In4GaSb5 in R3m by PET-OMat-S (machine-learned potential) -> Voigt–Reuss–Hill shear modulus 17.72 GPa, Hill-averaged Young's modulus 46.17 GPa, elastic stiffness constant C11 65.93 GPa, elastic stiffness constant C12 27.71 GPa, elastic stiffness constant C13 22.10 GPa, elastic stiffness constant C33 75.00 GPa